Computed values

r2SCAN predicts that recoil-free γ-ray resonance absorption by iridium-193 in Y₃Mg₂RhIr₂In [Amm2] has an isomeric shift of iridium referred to Ir metal of 1.97 mm/s.

r²SCAN+rVV10 predicts that recoil-free γ-ray resonance absorption by iridium-193 in K₂IrBr₄Cl₂ [C2/m] has an isomeric shift of iridium referred to Ir metal of -1.13 mm/s.

r2SCAN predicts that the 193Ir Mössbauer spectrum of Fe2Rh5Ir2 [P-1] has an isomeric shift of iridium referred to Ir metal of 0.70 mm/s.

r2SCAN predicts that the 193Ir Mössbauer spectrum of ZrCoIrGa [F-43m] has an isomeric shift of iridium referred to Ir metal of 0.73 mm/s.

r2SCAN predicts that recoil-free γ-ray resonance absorption by iridium-193 in Sc₄RuIr₂Sn [R3̄m] has an isomeric shift of iridium referred to Ir metal of 1.23 mm/s.

r2SCAN predicts that recoil-free γ-ray resonance absorption by iridium-193 in Sr₃Ir₂O₉ [R3̄c] has an isomeric shift of iridium referred to Ir metal of 0.91 mm/s.

r2SCAN predicts that recoil-free γ-ray resonance absorption by iridium-193 in MgIrGa₂ [P2₁/c] has an isomeric shift of iridium referred to Ir metal of -0.01 mm/s.

r2SCAN predicts that recoil-free γ-ray resonance absorption by iridium-193 in CsHgIrF₆ [P312] has an isomeric shift of iridium referred to Ir metal of -2.74 mm/s.

r2SCAN predicts that recoil-free γ-ray resonance absorption by iridium-193 in Sm₃Ir [Pnma] has an isomeric shift of iridium referred to Ir metal of 2.69 mm/s.

r²SCAN+rVV10 predicts that recoil-free γ-ray resonance absorption by iridium-193 in Ba₂CaIr [Immm] has an isomeric shift of iridium referred to Ir metal of 3.10 mm/s.

r2SCAN gives the 193Ir Mössbauer spectrum of CrFe4Ir [F-43m] an isomeric shift of iridium referred to Ir metal of 0.24 mm/s and a quadrupolar splitting for Ir of 0.00 mm/s.

r2SCAN predicts that recoil-free γ-ray resonance absorption by iridium-193 in MgZrIr₂ [Fm3̄m] has an isomeric shift of iridium referred to Ir metal of 0.53 mm/s and a quadrupolar splitting for Ir of 0.00 mm/s.

r2SCAN predicts that the 193Ir Mössbauer spectrum of RhIr2InB [P4/mmm] has an isomeric shift of iridium referred to Ir metal of -1.20 mm/s.

r2SCAN gives recoil-free γ-ray resonance absorption by iridium-193 in Ni₂IrGa [P4/mmm] an isomeric shift of iridium referred to Ir metal of -0.01 mm/s.

r2SCAN gives recoil-free γ-ray resonance absorption by iridium-193 in TiFeIr₂ [P4/mmm] an isomeric shift of iridium referred to Ir metal of 0.92 mm/s.

r2SCAN gives the 193Ir Mössbauer spectrum of Rh5IrB4 [C2/m] an isomeric shift of iridium referred to Ir metal of -0.65 mm/s.

r2SCAN gives recoil-free γ-ray resonance absorption by iridium-193 in Ca₂NbIr₃ [P6₃/mmc] an isomeric shift of iridium referred to Ir metal of 1.48 mm/s.

r2SCAN predicts that recoil-free γ-ray resonance absorption by iridium-193 in Ca₂NiIr₃ [R3̄m] has an isomeric shift of iridium referred to Ir metal of 1.52 mm/s.

r2SCAN gives the 193Ir Mössbauer spectrum of CaIr2O6 [Pnma] an isomeric shift of iridium referred to Ir metal of -0.21 mm/s.

r2SCAN gives recoil-free γ-ray resonance absorption by iridium-193 in TaIr₃ [P6₃/mmc] an isomeric shift of iridium referred to Ir metal of 0.52 mm/s.

r2SCAN gives recoil-free γ-ray resonance absorption by iridium-193 in TaMoIrPt [Pmmm] an isomeric shift of iridium referred to Ir metal of 0.77 mm/s.

r2SCAN gives the 193Ir Mössbauer spectrum of Fe6IrPt [P4/mmm] an isomeric shift of iridium referred to Ir metal of 0.68 mm/s.

r2SCAN gives recoil-free γ-ray resonance absorption by iridium-193 in ScZrIrAg [F4̄3m] an isomeric shift of iridium referred to Ir metal of 1.89 mm/s and a quadrupolar splitting for Ir of 0.00 mm/s.

r2SCAN gives recoil-free γ-ray resonance absorption by iridium-193 in Y₂Ni₂Ir₂P₃ [I4̄m2] an isomeric shift of iridium referred to Ir metal of -0.51 mm/s.

r2SCAN gives recoil-free γ-ray resonance absorption by iridium-193 in GdIrBN [P4/nmm] an isomeric shift of iridium referred to Ir metal of 0.78 mm/s.

r²SCAN+rVV10 predicts that recoil-free γ-ray resonance absorption by iridium-193 in YIrBi [F4̄3m] has an isomeric shift of iridium referred to Ir metal of 0.22 mm/s and a quadrupolar splitting for Ir of 0.00 mm/s.

r2SCAN predicts that the 193Ir Mössbauer spectrum of Fe5Ir4 [I4/mmm] has an isomeric shift of iridium referred to Ir metal of 0.69 mm/s.

r2SCAN gives recoil-free γ-ray resonance absorption by iridium-193 in FeRu₄Ir₄ [I4/mmm] an isomeric shift of iridium referred to Ir metal of 0.72 mm/s.

r2SCAN predicts that recoil-free γ-ray resonance absorption by iridium-193 in La₄IrGe₂ [C2/m] has an isomeric shift of iridium referred to Ir metal of 3.34 mm/s.

r2SCAN gives recoil-free γ-ray resonance absorption by iridium-193 in LaIrAuGe₂ [P4/nmm] an isomeric shift of iridium referred to Ir metal of 0.50 mm/s.

r2SCAN gives the 193Ir Mössbauer spectrum of HfIrPt [Cmcm] an isomeric shift of iridium referred to Ir metal of 0.54 mm/s.

r2SCAN predicts that recoil-free γ-ray resonance absorption by iridium-193 in LaMg₂Ir₂ [I4/mmm] has an isomeric shift of iridium referred to Ir metal of 1.96 mm/s.